DFT results

1. underdense amorphous InGaZnO4 of density 5.24 g/cm³, Ga atom (bonded to 4 O; 3.63 Å from the defect) at an O vacancy holding one H (charge +1; as H on metal; the missing O was bonded to 2 In, 1 Ga and 1 Zn; nearest metals Ga at 1.8 Å, Zn at 2.0 Å, In at 2.5 Å, In at 3.1 Å and In at 3.7 Å): r2SCAN (remark: not checked against measurements; a learned potential made the glass; without the cell's charged background, about 0.2 eV higher per unit of positive charge; with the core hole its sign may differ) Ga 1s binding energy shift in the initial-state approximation, relative to the Ga mean in the pristine film 0.18 eV, initial-state contribution to the Ga 1s binding energy shift, referenced to the same atom with no defect present 0.18 eV